Simulation summary

compound, space group, theory, average interband contribution to Im(ε) in the 800–2500 nm range
ScZr₄In₅, P4/mmm, DFT-r2SCAN, 20
Zr₃Pt₁₂Al, P4/mmm, DFT-r2SCAN, 22
Ca2Pt, P-62m, DFT-r2SCAN, 35
ordered Hf₀.₅Ti₀.₅Au₂, P4/mmm, DFT-r2SCAN, 23
VCr, Imma, DFT-r2SCAN, 33
KTi₃Bi₅, P6/mmm, r²SCAN+rVV10, 17
Pd₅PbSb, P4/mmm, DFT-r2SCAN, 40
Ca₂Zn₄InGe₃, P4̄m2, DFT-r2SCAN, 16
ZrCu₂Ga₃, Cmmm, DFT-r2SCAN, 24
TaV₂Mo₃, P4/mmm, DFT-r2SCAN, 33
BaHfAu₂Ga₂, P6̄m2, DFT-r2SCAN, 19
Pd2Ag3Au, Cmmm, DFT-r2SCAN, 20
Ti₃Se₂, I4/mmm, r²SCAN+rVV10, 15
Zr2ZnSi2, C2/m, DFT-r2SCAN, 38
Ru3ZnAl4, P4/mmm, DFT-r2SCAN, 33
TiNbIn₂, P4/mmm, DFT-r2SCAN, 33